Within r2SCAN, orthorhombic KDyMo2O8 in Pbcn (remark: 4f levels left out) is found to have a theoretical energy band gap of 3.94 eV.
Within HSE06, orthorhombic Rb3AuSn4 in Pmmn is found to have a theoretical minimum direct band gap of 1.22 eV, a theoretical E_g^SOC of 0.95 eV and a theoretical SOC-corrected minimum direct gap of 1.12 eV.
tetragonal Na2MnGeSe4 in I-4 was studied in r2SCAN+rVV10, where its energy above the convex hull equals 28 meV per atom, its cohesion energy equals 3.45 eV/atom and its density equals 3.87 g/cm³.
Within r2SCAN, hexagonal CaZnOS in P6_3mc is found to have a band gap pressure coefficient of 62.2 meV/GPa, a theoretical band-gap deformation potential dE_g/d ln V of -4.84 eV, a theoretical direct-gap volume deformation potential a_V of -4.84 eV and a hydrostatic bulk modulus of 77.8 GPa.
Within r2SCAN+rVV10 shifted to the HSE06 gap, rhombohedral CuAu3Te2 in R-3m is found to have a theoretical offset of the absorption onset above the band gap of 0.28 eV, a threshold energy for direct absorption of 10 per micrometer of 1.90 eV, an optical absorption coefficient for vertical transitions at a wavelength of 589 nm of 12 per μm and an ideal solar cell efficiency η (thickness L = 0.5 μm, direct absorption) of 22.5 %.
trigonal Ni(N2H4)3(NO3)2 in P-3c1 was studied in r2SCAN+rVV10, where its hole effective mass along the c axis equals 22 m_0.
Within r2SCAN, rhombohedral Mg6IrZn12 in R-3 is found to have an ε″ (interband, 3 eV) of 12 and an ε″ (interband, 5 eV) of 3.5.
NbV5Rh2 in P-4m2 was studied in r2SCAN, where its theoretical energy band gap equals 0.00 eV.
Experimentally, YFeO3 (perovskite, Pnma) has a density of 5.667 g/cm³ (from unit-cell volume). Within r2SCAN+U, YFeO3 in P63/mmc is found to have a shear elastic modulus of 73.4 GPa, an elastic modulus of 193 GPa, a Poisson ratio of 0.32, a density of 5.07 g/cm³, a hydrostatic bulk modulus of 175 GPa and an elastic anisotropy index Aᵁ of 0.35.
tetragonal Ti2TaZnC in P4/mmm was studied in r2SCAN, where its average interband dielectric loss factor ε″ over the 800–2500 nm band equals 20.
Within r2SCAN+U, monoclinic AgZnCoF6 in Cc is found to have a net magnetic moment μ of 0.00 μB per atom.
Within r2SCAN with spin–orbit coupling, tetragonal LiLa2AgO2Se2 in P-4m2 is found to have a bandgap (r2SCAN, SOC included) of 2.41 eV.
Within r2SCAN+rVV10, orthorhombic RbBeScSe3 in Cmcm is found to have a mean Bader effective charge Q_B of Rb of 0.82 e, a mean Bader effective charge Q_B of Be of 1.63 e, a mean Bader effective charge Q_B of Sc of 1.81 e and a mean Bader effective charge Q_B of Se of -1.42 e.
Within r2SCAN, monoclinic NiPtAs4 in P2_1/c is found to have a second-order elastic constant C46 of -0.4 GPa.
Within r2SCAN, monoclinic Li4CuTeO6 in C2 is found to have an electron effective mass m* of 16.00 m_0.
Within r2SCAN, tetragonal SrRu4B4 in P4_2/n is found to have an average interband dielectric loss factor ε″ over the 800–2500 nm band of 27.
Within r2SCAN, La2MoMnSi2C in Cm is found to have a density of states at the Fermi energy of 0.52 per eV per atom.
orthorhombic Sc7GeS5 in Cmcm was studied in HSE06, where its theoretical energy band gap equals 0.00 eV.
Within r2SCAN, orthorhombic Zr6ZnGa5 in Immm is found to have a mean atomic volume of 18.6 Å3/atom.
Within r2SCAN+rVV10, triclinic C30H30Dy2N2O16 in P-1 is found to have a shear elastic modulus of 10.1 GPa, an elastic modulus of 26.7 GPa, a Poisson ratio of 0.32, a density of 2.13 g/cm³, a hydrostatic bulk modulus of 18.4 GPa and an elastic anisotropy index Aᵁ of 9.4.
Within r2SCAN, the 193Ir Mössbauer spectrum of Sr2IrAuC in P4/mmm is found to have an Ir isomer shift relative to Ir metal of 1.85 mm/s.
Within r2SCAN, trigonal Nb3V8In in P3m1 is found to have an unscreened Drude ħω_p of 2.49 eV, an unscreened plasma energy (minimum over polarisation directions) of 1.71 eV, a position of the lowest plasmon resonance of 11.06 eV, a quasi-static Q_LSPR (−ε_1/ε_2) at 633 nm of 0.02, an opaque-surface solar absorptance α_sol of 37 % and a visible light transmission (VLT) through a 10 nm film of 15 %.
Within r2SCAN+U shifted to the HSE06 gap, orthorhombic Ba3Fe2TiO8 in Ama2 is found to have a refractive index at 589 nm for light polarized along a of 2.24, a refractive index at 589 nm for light polarized along b of 2.21 and an index of refraction for c-polarized light (589 nm) of 2.21.
hexagonal Na2AuSn3 in P6_3/mmc was studied in r2SCAN, where its unscreened Drude ħω_p equals 1.99 eV, its unscreened plasma energy (minimum over polarisation directions) equals 1.82 eV, its position of the lowest plasmon resonance equals 11.88 eV, its opaque-surface solar absorptance α_sol equals 47 %, its visible light transmission (VLT) through a 10 nm film equals 13 % and its width of the energy range where the principal components of Re ε differ in sign equals 0.00 eV.
Within r2SCAN shifted to the HSE06 gap, PdGeRuO6 in P42nm is found to have a long-wavelength refractive index of 2.98, an optical dielectric constant of 8.88, an optical constant n at 589 nm of 3.92, an optical birefringence (λ → ∞) of 0.294, an optical anisotropy Δn (589 nm) of 0.632 and a threshold energy for direct absorption of 1 per micrometer of 1.97 eV.
tetragonal La4AgZn in P4/mmm was studied in r2SCAN, where its K_0 equals 36 GPa.
rhombohedral SrRh2PdGa4 in R-3m was studied in r2SCAN, where its principal EFG component V_zz at the Sr site equals 0.65 ×10²¹ V/m², its electric field gradient asymmetry η at the strontium nucleus equals 0.00, its Sr quadrupolar coupling magnitude equals 4.76 MHz and its max. NQR freq. (Sr) equals 0.793 MHz.
tetragonal YZrFe4Si4 in P4/mmm was studied in r2SCAN, where its ε″ (interband, 3 eV) equals 11 and its ε″ (interband, 5 eV) equals 9.2.
Within r2SCAN, Pt7Al in Fm-3m is found to have a nearest-neighbour Pt–Al distance of 2.77 Å and a shortest Pt–Pt bond length of 2.77 Å.
WPt5 in Cmmm was studied in r2SCAN, where its W 5d contribution to N(E_F) in states per eV per W atom equals 1.23 and its Pt 5d contribution to N(E_F) in states per eV per Pt atom equals 0.66.
monoclinic Cd(NH3)2I2 in C2/m was studied in r2SCAN+rVV10, where its m_e* (2° from c*) equals 0.28 m_0, its m_e* along b equals 0.29 m_0 and its m_e* (2° from [100]) equals 0.41 m_0.
Within r2SCAN, trigonal PuAm2O6 in P-3m1 is found to have a nearest-neighbour Pu–O distance of 2.26 Å and a nearest-neighbour Am–O distance of 2.33 Å.